Calculated properties

formula & symmetry & system & theory & result \\
\hline
Mg$_2$YNi (010) & Cmcm & 9.9-Å-thick slab & r2SCAN+rVV10 & calculated E$_{gap}$ 0.00 eV \\
SrLa$_7$ & Immm & - & PBEsol & bulk modulus 24 GPa \\
KMgSbBr$_4$Cl$_2$ & C2 & - & PBEsol & calculated E$_{gap}$ 3.03 eV \\
MgHgS$_2$ & Cm & - & PET-MAD-S 1.6 (machine-learned potential) & atomic volume 24.3 Å3/atom \\